Simulation summary

rhombohedral CuPt (#166), on the lattice of PtAu by r²SCAN → average nearest-neighbour interatomic distance 2.831 angstrom, ⟨d⟩ from the Cu site to its 12 NNs 2.848 angstrom